Calculated properties

aqueous-phase reaction in which HO2⁻ oxidizes the Ge-Ge bond of the germanium model cluster Ge(GeH3)(OH)F-GeH3, 3 further explicit waters, etchant at 1 mol/L, multistep oxidation; r²SCAN-D4/SMD//B3LYP-D4 (remark: this method missed its lab check; ωB97M-V's barriers for Ge and SiGe are far above those from measured etch rates); overall free-energy barrier ΔG‡ (25 °C, largest climb from the reactants or any earlier minimum) 27.7 kJ mol⁻¹; log10 k (Eyring, per bond, k in s⁻¹, 25 °C, 1 M etchant) 7.9
Sc-O bond breaking by H3PO4(aq) in Sc2O3 modeled as a Sc(OH)2(H2O)-OSc(OH)2(H2O) cluster, 3 further explicit waters, etchant at 1 mol/L, a path on which the metal first binds the new group; r²SCAN-D4/SMD//B3LYP-D4 (remark: this method missed its lab check; the metal has fewer neighbors than in many solids, so may react far more easily than its film; the metal may hold too few waters; ωB97M-V's barriers on metals are below measured ones; forms with a further bridge, which can be much lower, were left out); Gibbs free energy barrier at 25 °C (largest rise from the reactants or any preceding minimum, including off-path minima) 43.0 kJ mol⁻¹; log10 k (Eyring, per bond, k in s⁻¹, 25 °C, 1 M etchant) 5.3
Y–O bond-breaking reaction between HF2⁻ and Y(OH)2(H2O)-OSi(OH)3 (yttrium silicate in the cluster approximation) under aqueous conditions, 3 further explicit waters, etchant at 1 mol/L, a path on which the metal first binds the new group; LC-ωPBE-D3(BJ)/SMD//B3LYP-D4 (remark: this method missed its lab check; the metal has fewer neighbors than in many solids, so may react far more easily than its film; the metal may hold too few waters; ωB97M-V's barriers on metals are below measured ones; forms with a further bridge, which can be much lower, were left out); overall free-energy barrier ΔG‡ (25 °C, largest climb from the reactants or any earlier minimum) 32.3 kJ mol⁻¹; log10 k (Eyring, per bond, k in s⁻¹, 25 °C, 1 M etchant) 7.1
aqueous Ga(OH)F(H2O)-NHGa(OH)2(H2O) + F⁻ reaction (Ga–N cleavage, GaN cluster model), 3 further explicit waters, etchant at 1 mol/L, a path on which the metal first binds the new group; ωB97M-V/SMD//B3LYP-D4 (remark: this method missed its lab check; the metal has fewer neighbors than in many solids, so may react far more easily than its film; the metal may hold too few waters; ωB97M-V's barriers on metals are below measured ones; forms with a further bridge, which can be much lower, were left out); overall free-energy barrier ΔG‡ (25 °C, largest climb from the reactants or any earlier minimum) 51.9 kJ mol⁻¹; log10 k (Eyring, per bond, k in s⁻¹, 25 °C, 1 M etchant) 3.7